Computed values

PBEsol on HSE06 geometries predicts that the C$_\text{i}$-C$_\text{i}$ complex in C in Fd$\bar{3}$m (charge -1, spin 1/2, about C1 symmetry, nucleus: C with 4 C at 1.49 to 1.58 Å, 4.11 Å from the atom with the most spin) has an A$_{iso}$(¹³C) of 51.0 MHz, a dipolar ¹³C hyperfine coupling constant T (A∥ = a$_{iso}$ + 2T) of 3.60 MHz and a local spin population from Voronoi analysis of 0.036 electrons. DD-PBE0 on HSE06 geometries predicts that Fe$_\text{Si}$ in 4H-CSi (4H polytype, charge +2, spin 1, on the hexagonal site of Si, about C3v symmetry, nucleus: C with 1 Fe at 1.91 Å and 3 Si at 1.92 to 1.93 Å, 1.91 Å from the atom with the most spin) (remark: may be spin-contaminated) has an A$_{iso}$(¹³C) of -9.60 MHz, a dipolar ¹³C hyperfine coupling constant T (A∥ = a$_{iso}$ + 2T) of -4.44 MHz and a local spin population from Voronoi analysis of -0.075 electrons. HSE06 hybrid DFT gives the C$_\text{O}$-Ga$_\text{Si}$ complex in alpha-quartz O$_{2}$Si (charge 0, spin 1/2, about C1 symmetry, nucleus: C with 1 O at 1.38 Å, 1 Si at 1.83 Å and 1 Ga at 1.89 Å, part of the defect and with the most spin) an A$_{iso}$(¹³C) of 95.6 MHz, a dipolar ¹³C hyperfine coupling constant T (A∥ = a$_{iso}$ + 2T) of 71.7 MHz, a local spin population from Voronoi analysis of 0.759 electrons, a s-orbital spin population in the atom's PAW sphere of 0.027 electrons and a PAW-sphere p spin population of the atom of 0.383 electrons. r²SCAN on HSE06 geometries gives the C$_\text{Al}$-O$_\text{i}$ complex in α-Al$_{2}$O$_{3}$ in R$\bar{3}$c (charge 0, spin 1/2, about C1 symmetry, nucleus: C with 3 O at 1.20 to 1.35 Å, part of the defect, 2.43 Å from the atom with the most spin) (remark: this charge is never the stable one; in a test radical the isotropic part was over 25% off the all-electron value) an A$_{iso}$(¹³C) of 4.45 MHz and a dipolar ¹³C hyperfine coupling constant T (A∥ = a$_{iso}$ + 2T) of 8.19 MHz. PBEsol on HSE06 geometries gives C on Al's site in wurtzite AlN in P63mc (charge -2, spin 1/2, about Cs symmetry, nucleus: C with 2 N at 1.53 Å and 2 Al at 2.13 Å, part of the defect and with the most spin) (remark: this charge is never the stable one) an A$_{iso}$(¹³C) of 208 MHz, a dipolar ¹³C hyperfine coupling constant T (A∥ = a$_{iso}$ + 2T) of 65.2 MHz and a local spin population from Voronoi analysis of 0.636 electrons.